Simulation summary

r2SCAN+rVV10 predicts that tricarbonyl(trimethylenemethane)ruthenium adsorbed on a full inhibitor layer of acetic acid (bound by AcOH → C2H3O2* + ½ H2; 5.6 per nm²), less one molecule per cell, on bare TiN(100) (1.78 nm² cell) has a closest O···Ti contact, O of the molecule to Ti of the surface of 2.29 Å, a z-position of the precursor Ru relative to the top heavy atom of the undisturbed layer of 0.5 Å and a Q_Bader(adsorbate) of -0.03 e.